Computed values

- Ga2AlB3Sb6 in P3m1, #156: r2SCAN+rVV10 theoretical energy band gap 0.0 eV